{"compound": "tetragonal CrAlSbO6", "space_group": "P42nm, #102", "system": "600 K", "method": "r²SCAN+U", "50% thermal conductivity accumulation frequency at 100 nm grain size [cm-1]": 122, "90% thermal conductivity accumulation frequency at 100 nm grain size [cm-1]": 355}
{"compound": "KGdPdO3", "space_group": "C2/m", "method": "DFT (r2SCAN)", "highest lattice vibrational frequency [cm-1]": 745, "highest Γ-point LO phonon wavenumber [cm-1]": 740, "centroid of the phonon DOS [cm-1]": 269, "Debye temperature from the mean lattice vibrational frequency [K]": 516, "largest frequency gap in the phonon band structure [cm-1]": 68, "phonon zero-point energy E_ZP [meV/atom]": 50.0}
{"compound": "monoclinic Sr3P3N7", "space_group": "P2/c, #13", "method": "DFT (r2SCAN)", "remark": "without LO-TO splitting", "top zone-centre optical mode [cm-1]": 1105}
{"compound": "tetragonal GaInCu2S4", "space_group": "I-42m, #121", "system": "300 K", "method": "DFT (r2SCAN)", "cubic-to-harmonic force ratio in percent at classical thermal displacements": 21, "percent of heat-carrying phonon scattering due to four-phonon processes": 15, "coherence contribution to lattice thermal conductivity in percent": 2}
{"compound": "rhombohedral TaCu3Se3S", "space_group": "R3m, #160", "method": "DFT (r2SCAN)", "theoretical minimum vertical gap between the valence and conduction bands [eV]": 2.29, "theoretical band gap with SOC [eV]": 1.79}
{"compound": "Ba2Ta15O32", "space_group": "R-3", "system": "at 300 K", "method": "DFT (r2SCAN)", "remark": "metallic, and in good metals electrons carry most of the heat; the lattice part leaves out scattering by electrons, so may be too high", "phonon thermal conductivity (κ_ph) [W/(m K)]": 2.3, "κ_L (isotopically pure) [W/(m K)]": 2.3, "lattice thermal conductivity including grain-boundary scattering (100 nm grains) [W/(m K)]": 1.7, "thermal diffusivity α (lattice only) [mm²/s]": 0.91, "volumetric heat capacity at constant volume [MJ/(m³ K)]": 2.51, "anharmonic phonon line width in % of frequency (heat-capacity-weighted average)": 1.8}
{"compound": "scottyite (Cu2BaSi2O7)", "system": "300 K", "method": "DFT (r2SCAN)", "upper cut-off frequency enclosing 50% of the integrated spectral thermal conductivity κ(ω) [cm-1]": 55, "upper cut-off frequency enclosing 90% of the integrated spectral thermal conductivity κ(ω) [cm-1]": 257}
{"compound": "orthorhombic SnLi4S4", "system": "electron transport", "method": "r²SCAN+SOC", "(PF/τ)_max (300 K) [×10¹⁰ W/(m K² s)]": 18, "(PF/τ)_max (600 K) [×10¹⁰ W/(m K² s)]": 27, "(PF/τ)_max (900 K) [×10¹⁰ W/(m K² s)]": 32}